DFT results

1. CoAg5 (space group Cmmm), on the lattice of PtAg5: HSEsol magnetic moment 0.34 Bohr magnetons per atom
2. In3NiSe6V2 (space group P-62m): DFT-PBEsol magnetic moment 0.21 Bohr magnetons per atom
3. AgCu3Rh2 (space group P4/mmm): r2SCAN+SOC magnetic moment 0.26 Bohr magnetons per atom
4. Cu2Ni5Pd (space group I4/mmm): HSE12s magnetic moment 0.72 Bohr magnetons per atom
5. D03 Fe3Si: BLYP magnetic moment 1.29 Bohr magnetons per atom [measured: saturation moment per atom = 1.2 μB (DO3, extrapolated to 0 K)]
6. BaSr2NiS3O (space group C2/c): DFT-PBEsol magnetic moment 0.25 Bohr magnetons per atom
7. AgF6O2 (space group P-1), at 1 gigapascals: vdW-DF-C09 magnetic moment 0.11 Bohr magnetons per atom
8. MoPt3 (space group Pm-3m), with the lattice vectors of CrPt3: DFT (LDA) magnetic moment 0.00 Bohr magnetons per atom